DFT results

In$_{2}$GaN$_{3}$ in I4/mmm, #139 by GGA-PBEsol => C$_{33}$ 290.0 GPa, C$_{44}$ 134.9 GPa, ν$_{H}$ 0.253, longitudinal acoustic velocity (polycrystalline average) 6.390 km s⁻¹, aggregate shear-wave velocity V$_{S}$ 3.676 km s⁻¹, θ$_{D}$ from the mean sound velocity 537.1 K
InAlP2 in P-4m2, +0.8% uniaxial strain along [110] by GGA-PBEsol => longitudinal acoustic velocity (polycrystalline average) 5.833 km s⁻¹, aggregate shear-wave velocity V$_{S}$ 3.201 km s⁻¹, θ$_{D}$ from the mean sound velocity 374.7 K
KZnAs in P6$_{3}$/mmc, #194, uniaxial [0001] strain of +0.5% by LAK => calculated smallest valence-to-conduction band gap at the same k-point 1.143 eV
NaAg$_{2}$Sb in Fm$\bar{3}$m, #225 by r²SCAN (remark: doubtful: it includes the strain energy of another functional's geometry) => heat of formation -0.1 eV per atom